Computed values

Q: What does MACE-MPA-0 (machine-learned potential) give for Ce_Nb in cubic CNb (sublattice concentration 1/16)?
A: The substitution energy is 1.13 eV.